Computed values

GGA-PBE gives ordered Cd0.5Zn0.5O (Cm, No. 8) ((001) biaxial strain, ε∥ = +1.5%, ε⊥ = 0) a mean in-plane normal stress in the tension-positive convention of 3.125 GPa. r²SCAN predicts that Al2LuO6Sc (P21/c, No. 14) (under 9 GPa) has a theoretical band-gap energy of 3.58 eV. PET-MAD-S 1.6 (machine-learned potential) gives ordered Mg0.2Zn0.8S0.8Se0.2 (R3m, No. 160) (-1.2% equibiaxial strain in (0001)) an E_strain of 2.713 meV/atom and a mean in-plane normal stress in the tension-positive convention of -1.733 GPa. PET-OMat-S+D3(BJ) (machine-learned potential) predicts that rock-salt magnesium selenide (uniaxial ε_[110] = +1.5%, ε⊥ = 0) has an E_strain of 1.693 meV/atom and a uniaxial normal stress (compression negative) of 1.806 GPa.